Simulation summary

When monoclinic intermetallic PdPt3Pb4 [P21/m] is calculated with r2SCAN, the modulus of rigidity (G) is 23 GPa and the E is 63 GPa.
When tetragonal europium(II) tungstate [I41/a] is calculated with HSE06, the computed direct band gap is 1.66 eV.